Calculated properties

Zn$_{2}$CdO$_{3}$ in Cmc2$_{1}$, no. 36 / B1WC / theoretical E$_{g}$ 1.6 eV
Ge$_{2}$Mg$_{2}$SeS$_{2}$Te in Cm, no. 8 / M11-L / theoretical E$_{g}$ 1.6 eV